We ran WC on K3AgH4 [#44] and found that its E_f is -0.1 eV per atom. We ran MGGAC on the (111) surface plane of Cs2UBr6 [#225] (thickness t = 6.4 Å) and found that its highest spin magnetic moment among all atomic sites is 2.058 Bohr magnetons. When a Pd atom occupying a Mg lattice site (Pd_{Mg}) in α-Mg3N2 (1/24 substitution) is calculated with hybrid DFT (HSE06) (remark: doubtful: the result may have an error that comes from the set-up or the analysis), the avg. dopant–NN distance (4 neighbors) is 2.236 Å. When Mn2CoNi [#12] is calculated with DFT-LDA (remark: doubtful: it includes the strain energy of another functional's geometry), the energy of mixing ΔE_mix (reference states: MnCo and MnNi, both in space group Pmma) is 23.27 meV atom⁻¹.